gas-phase reaction Hf(NMe2)4(py) → Hf(NMe2)4 + pyridine, py: pyridine / a collision-limit estimate on ωB97M-V//PBE0-D3(BJ) (remark: not checked against measurements) / upper bound on log10(k∞/s⁻¹) at 200 °C 12.9